monoclinic strontium calcium selenide (Sr3CaSe8) [P2]
functional: SCAN
remark: doubtful
electron effective mass m*: 0.19 mₑ